{"formula": "CaMg8Pd4", "sg": "C2/m, no. 12", "case": "Zr at the Ca position, substituted fraction x = 1/4", "xc": "r2SCAN", "DOS within ~0.4 eV of EF [states/eV per atom]": 0.444}
{"formula": "Fe5Co4Ni", "sg": "P4/m, no. 83", "xc": "BLYP", "DOS within ~0.4 eV of EF [states/eV per atom]": 0.970, "degree of spin polarisation around EF [%]": -69.93, "highest spin magnetic moment among all atomic sites [μB]": 2.743}